DFT results

## Ag2AlBS4 (I-4), -0.75% biaxial strain in the (001) plane
r2SCAN meta-GGA results
εs: 8

## rhombohedral YLaAl2O6 (R-3, no. 148)
DFT (PBEsol) results
hole effective mass mh* harmonically averaged over directions: 1.497 m₀
arithmetic mean of the Voigt and Reuss shear moduli: 67.41 GPa
modulus of elasticity (Hill average): 174.9 GPa
C11: 272.5 GPa
C12: 101.8 GPa

## orthorhombic Ga2Al2P3As (Pmm2, no. 25)
DFT (PBEsol) results
cell volume per atom: 21 Å3/atom

## tetragonal Ti2WIn (P4/mmm, no. 123), +3% uniaxial strain along [110], other dimensions held
HSE06 hybrid DFT results
density of states N(E) averaged over approximately EF ± 0.2 eV: 0.439 states/eV per atom
mean magnitude of the group velocity on the Fermi surface: 4.437 10⁵ m/s
strain-induced change in total energy: 12.82 meV atom⁻¹
σ (uniaxial, tension positive): 7.629 GPa

## HfNb4 (C2/m)
HSE06 hybrid DFT results
remark: without LO-TO splitting
maximum zone-center phonon frequency (no LO-TO splitting): 180 cm-1

## rhombohedral MnSiO3 (R-3, no. 148), +1.6% biaxial strain in the (0001) plane
HSE06 hybrid DFT results
lowest optical-branch frequency at the BZ center (negative for an imaginary mode): 168.8 cm-1

## trigonal LaAl2Si2 (P-3m1, no. 164)
PET-OMAD-S (machine-learned potential) results
cell volume per atom: 21 Å3/atom

## Co2HfGa (P4/mmm), +1.5% biaxial strain in the (001) plane
MACE-MPA-0 (machine-learned potential) results
cell volume per atom: 14 Å3/atom

## trigonal SrPbCu2As2 (P-3m1, no. 164)
HSE12 results
remark: without LO-TO splitting
maximum zone-center phonon frequency (no LO-TO splitting): 191 cm-1

## W2NbRu2Cu (P4mm)
BEEF-vdW results
calculated energy gap: 0.0 eV

## rhombohedral Si4GePt3 (R3, no. 146)
HSE06 hybrid DFT results
calculated energy gap: 0.0 eV

## ZnNi2Sb (Fm-3m)
HSE06 hybrid DFT results
lowest optical-branch frequency at the BZ center (negative for an imaginary mode): 116.6 cm-1

## monoclinic KCP (Cc, no. 9)
HISS+SOC results
arithmetic mean of the Voigt and Reuss shear moduli: 3.70 GPa
modulus of elasticity (Hill average): 9.40 GPa
Poisson's ratio (Hill): 0.272
polycrystalline P-wave velocity: 2.840 km s⁻¹
polycrystalline transverse sound velocity: 1.590 km s⁻¹
Debye temperature derived from elastic moduli: 167.6 K

## CaHN (Pnma)
DFT (PBEsol) results
lowest optical-branch frequency at the BZ center (negative for an imaginary mode): 139.7 cm-1
orientationally averaged electronic relative permittivity εr,∞: 4.886
directionally averaged long-wavelength refractive index: 2.211

## orthorhombic Y2PdAuAl4 (Amm2, no. 38)
r2SCAN meta-GGA results
intrinsic resistivity at 300 K: 25 μΩ cm

## L12 Pt3Sn (Pm-3m), +1% biaxial strain in the (111) plane
vdW-DF-C09 results
lowest optical-branch frequency at the BZ center (negative for an imaginary mode): 87.29 cm-1